Calculated properties

compound & system & theory & shortest C–Rh bond length between adsorbate and surface [Å] & longest Rh-C bond length in the adsorbate [Å] & longest C-C bond length in the adsorbate [Å] \\
\hline
Rh(cod)Cp adsorbed on Rh(111) & cod: 1,5-cyclooctadiene & rev-vdW-DF2 & 2.16 & 2.43 & 1.54 \\